Calculated properties

Q: What does DFT-PBEsol give for S substituting for Al at the Σ7 (321)[-111] symmetric tilt grain boundary in CsCl-type NiAl (one solute atom per 0.92 nm²) (remark: not checked against measurements)?
A: The E_seg,min (from a substitutional site in bulk NiAl, negative if bound) is -1.02 eV.